{"formula": "fluorinated (1̄11) face of monoclinic-phase HfO₂ carrying 18.3 fluorine atoms per square nanometer", "case": "W atom (bonded to 6 C) of intact adsorbed W(CO)6, areal coverage of 0.76 per square nanometer", "xc": "r²SCAN+rVV10", "remark": "the surface is metastable, as it has a lower form; a bond of the surface opens", "shortest bond length W-C [Å]": 1.99, "longest bond length W-C [Å]": 2.07, "height above the adsorbate-free surface's top heavy atom [Å]": 2.7}
{"formula": "alpha-Al2O3", "sg": "R-3c", "case": "Ge on Al's site next to Mg on Al's site, in its lowest form at each charge", "xc": "r2SCAN", "remark": "not checked against measurements", "lowest principal value of the elastic dipole (positive if it expands the crystal) (charge 0) [eV]": 7.4, "middle principal value of the elastic dipole (positive if it expands the crystal) (charge 0) [eV]": 9.0, "highest principal value of the elastic dipole (positive if it expands the crystal) (charge 0) [eV]": 9.0}
{"formula": "hexagonal CrSi₂ (chromium disilicide)", "sg": "P6₂22", "case": "C40-type, [101̄0] tensile loading, transverse and shear stresses relaxed", "xc": "r2SCAN", "remark": "not checked against measurements", "engineering tensile strain at the peak stress [%]": 15}
{"formula": "[Fe(C₂H₃N₃)₂(H₂O)₄]2+ (solvent: water)", "case": "octahedral, quintet, ligand bound by 2 ring N, protonated at ring N ×2; ligand, in any protonation state: 1,2,4-triazole", "xc": "ωB97M-V/SMD//B3LYP-D4 with no outer waters", "intrinsic atomic orbital charge on Fe [e]": 1.41, "mean intrinsic atomic orbital charge per 1,2,4-triazole ligand [e]": 0.17, "mean intrinsic atomic orbital charge per water ligand [e]": 0.06, "intrinsic atomic orbital charge on the most positive H [e]": 0.434, "spin population on Fe": 3.78}
{"formula": "monoclinic zirconium dioxide", "case": "substitutional selenium on the oxygen site (Se_O), charge +2, on the O site with 3 Zr at 2.05 to 2.16 Å, atom: O with 1 Se at 1.92 Å and 3 Zr at 2.21 to 2.24 Å, 1.9 Å from the defect", "xc": "HSE06 ΔSCF on r²SCAN geometries", "remark": "such values missed their lab check", "core-level O 1s binding-energy shift (relative to the same site in the perfect crystal) [eV]": 1.44, "core-level O 1s binding-energy shift (relative to the mean over O's sites in the perfect crystal) [eV]": 1.19}
{"formula": "tetragonal ordered Mg₀.₅Zn₀.₅Se", "sg": "P4̄m2", "case": "substitutional gadolinium on the magnesium site (Gd_Mg), ordered alloy", "xc": "DD-RSH-CAM", "remark": "a charge may not be stable; a further charge may be stable; this method missed its lab check", "lowest stable charge [e]": -1}
{"formula": "Ru atom dissolved interstitially in amorphous In₂O₃", "case": "net charge 0, mean of per-cell minimum-energy sites", "xc": "PBEsol on r²SCAN geometries", "remark": "not checked against measurements; a learned potential made the glass; charge or spin leaves the guest in some cells", "solution energy (against bulk Ru) [eV]": 0.13}
{"formula": "HfO2/SiO2 on Si(110)", "case": "Si dangling bond (backed by three Si, a centre of the Pb family) near the interface, 0.8 Å into the Si from interface 4, the lower (110) face of Si against SiO2, total charge 0, reaction: Si• + H2 → Si-H + H", "xc": "HISS", "remark": "one path at one site in one model; the released atom ends up bonded, not free; the same calculation in HSE06 missed its lab check", "forward barrier [eV]": 0.80, "reverse barrier [eV]": 0.85, "reaction energy (final less initial state) [eV]": -0.05}
{"formula": "amorphous Ga₂O₃ (a-Ga₂O₃)", "case": "Ga atom (neighbours O at 1.86, 1.87 and 1.88 Å; H at 1.62 Å; nearest metal Ga at 3.03 Å; 1.62 Å from the defect) at an O vacancy holding two H (charge +2; as one H on metal and a hydroxyl; the missing O was bonded to 3 Ga; nearest metals Ga at 1.7 Å, Ga at 2.1 Å, Ga at 2.9 Å, Ga at 3.3 Å and Ga at 3.4 Å)", "xc": "r2SCAN", "remark": "not checked against measurements; a learned potential made the glass; without the cell's charged background, about 0.2 eV higher per unit of positive charge; with the core hole its sign may differ", "initial-state Ga 1s binding-energy shift (relative to its element's mean in the defect-free film) [eV]": 0.69, "initial-state Ga 1s binding-energy shift (relative to the same atom without the defect) [eV]": 0.43}
{"formula": "aqueous Si(OH)F₂-OSiH₃ + HF reaction (Si–O cleavage, SiO₂ cluster model)", "case": "4 additional explicit water molecules, 1 M etchant, associative mechanism", "xc": "ωB97M-V/SMD//B3LYP-D4", "remark": "this method missed its lab check", "Gibbs energy of the reactant complex relative to the separated reactants (25 °C) [kJ/mol]": 19.4, "Gibbs energy of the first transition state relative to the separated reactants (Si-F forms and H transfer, 25 °C) [kJ/mol]": 37.6, "Gibbs energy of the intermediate relative to the separated reactants (adduct, 25 °C) [kJ/mol]": 4.2, "Gibbs energy of the second transition state relative to the separated reactants (Si-O breaks and H transfer, 25 °C) [kJ/mol]": 30.9, "Gibbs energy of the product complex relative to the separated reactants (25 °C) [kJ/mol]": 18.8}
{"formula": "the reaction CHCCCHCO* → CHCCCH* + CO* on Rh(100)", "xc": "optB88-vdW//rev-vdW-DF2", "remark": "the same calculation in rev-vdW-DF2 missed its lab check", "activation barrier from the adsorbed reactant [eV]": 0.57}
{"formula": "(2×1)-reconstructed Ge(100) surface with each dimer atom capped by one H", "case": "C atom (in C9H17N2Zr; bonded to H, 2 C and Zr; one of 5 alike) of the adsorbed product of the step Ge-H* + ZrCp(NMe2)3 → Ge-Zr(C5H5)(NMe2)2* + HNMe2, areal coverage of 0.78 per square nanometer", "xc": "r²SCAN on r²SCAN+rVV10 geometries", "remark": "the product may have lower forms", "Bader charge of C (ground state) [e]": -0.24, "Bader charge of C (with the core hole, counting its charge) [e]": -1.30, "adsorbate's gain of Bader electrons with the core hole (which overstates the charge transfer)": 0.20, "range of the initial-state C 1s shifts over the like atoms (highest less lowest) [eV]": 0.13}
{"formula": "Si0.5Ge0.5(100)-(2×1), with one H on each dimer atom, then modified (added O: 0.8 per nm²)", "case": "recoil ejection of SiHO from the surface, kick along the outward normal to the group SiHO as a whole with ligands that it shared with its neighbours, which has 1 Si-Si, 1 Si-Ge and 1 O-Si bonds to the surface and whose Si lies 1.38 Å below the highest atom, 1.22 nm² cell at 0 K", "xc": "r²SCAN molecular dynamics", "remark": "not checked against measurements; the threshold for a recoil of one of its atoms alone could be quite different", "threshold recoil energy [eV]": 10.3, "ratio of the threshold recoil energy to the frozen-atom removal energy": 1.40}
{"formula": "gaseous ReO2(NMe2)", "case": "name: (dimethylamido)dioxorhenium", "xc": "binary-encounter-Bethe (BEB) theory on G0W0 levels//ωB97X-D3(BJ)", "remark": "not checked against measurements", "peak total electron-impact ionization cross section [Å²]": 16.2, "electron energy at the peak of the ionization cross section [eV]": 80}
{"formula": "α-gallium nitride", "case": "substitutional lithium on the gallium site neighboring substitutional sulfur on the nitrogen site (Li_Ga–S_N), net spin moment: 1 μB for charge 0, 0 μB for charge -1", "xc": "DD-r²SCAN", "remark": "the carrier changes its orbital on the way; from an extrapolated curve; such barriers missed their lab check, and real ones can be far lower", "classical capture barrier from the configuration-coordinate curves (hole capture at charge -1) [eV]": 0.09}
{"formula": "La₂O₃ (0001) (hexagonal, hydroxylated, 10.0 OH/nm²)", "case": "reaction O-H* + TiCl4 → O-TiCl3* + HCl (first ligand exchange), 1.20 nm² surface cell", "xc": "ωB97M-V//r²SCAN+rVV10", "remark": "not checked against measurements; other bonds change too", "adsorption energy before reaction (negative if bound) [eV]": -3.82}